HSE12 gives a (111)-oriented slab of TaH2 (tantalum dihydride) (≈10-Å-thick layer) an E_vac − E_F of 4.04 eV.